Calculated properties

transition-state theory on r2SCAN+rVV10 gives the reaction [C2H5S]* + Mo(CO)6 → [C2H5S]Mo(CO)5* + CO at a full inhibitor layer of ethanethiol (bound by EtSH → C2H5S* + ½ H2; 6.1 per nm²), less one molecule per cell, on bare W(110) (1.48 nm² cell, gas at 10 Pa) (remark: not checked against measurements; an unconfirmed saddle; other bonds change too; with estimated vibrations) a log10 of the pre-exponential factor for the reaction from the adsorbed state in s⁻¹ at 250 °C of 10.0 and a log10(k/s⁻¹) from the adsorbed state at 250 °C of 5.5. ωB97M-V/SMD//B3LYP-D4 with no outer waters gives aqueous [Cd(HO2)2(H2O)4] (octahedral, singlet, ligand bound by 2 O, protonated at O ×2; ligand, in any protonation state: peroxide) a lowest Wiberg bond order from Cd to the ligand's O of 0.19, a highest Wiberg bond order from Cd to the ligand's O of 0.20, a smallest Cd–O(water) Wiberg bond index (WBI) of 0.07 and a largest Cd–O(water) Wiberg bond index of 0.08.